When Ba2LiOsO6 [Fm-3m] is calculated with PBEsol, the average DOS within approximately ±0.4 eV of the Fermi level is 0.516 states/eV per atom. We ran LDA on the neutral point defect v_Ag in CaYAgAl [F-43m] (32-atom cell) and found that its average DOS within approximately ±0.4 eV of the Fermi level is 0.666 states/eV per atom.